Q: What does r²SCAN+rVV10 give for an individual F atom on the (100) surface of W (remark: the slab's magnetism may be an artefact)?
A: The distance to the nearest W atom (at the easiest hop's saddle) is 1.94 Å, the height above the clean surface's outermost atom (at the easiest hop's saddle) is 1.84 Å, the Bader charge (at the easiest hop's saddle) is -0.72 e and the magnitude of its Hirshfeld spin moment (at the easiest hop's saddle) is 0.00 μB.